Calculated properties

Calculations on the band of the symmetric As-Cl stretch of Cl bonded to As (one mode per cell) at the reacting site after the step AsCl3(g) → AsCl2* + Cl* (at the two atoms of one dimer (bare Si and bare Si)) on otherwise Cl-terminated Si(001)-2×1 (cell area 2.4 nm²) with rev-vdW-DF2 (remark: not checked against measurements; the product may have lower forms) yield an infrared intensity per cell for polarization perpendicular to the surface of 12 km/mol.